Calculated properties

Formula  Space group  Method  Result
La2ScAlS6  P21/c  DFT-r2SCAN  La-site Vzz -7.37 ×10²¹ V/m²; ηQ(La) 0.16; La quadrupolar coupling constant CQ (absolute value) 36.7 MHz; frequency of the uppermost La NQR line 7.84 MHz; Sc-site Vzz 1.76 ×10²¹ V/m²; ηQ(Sc) 0.30
orthorhombic Y-Rh-Cu-Au compound YRhCuAu  Pmmm, orthorhombic  DFT-r2SCAN  interband contribution to ε2 at 0.5 eV 8.8; interband contribution to ε2 at 0.75 eV 16; interband contribution to ε2 at 1 eV 28; interband contribution to ε2 at 1.25 eV 37; interband contribution to ε2 at 1.5 eV 44; interband contribution to ε2 at 2 eV 28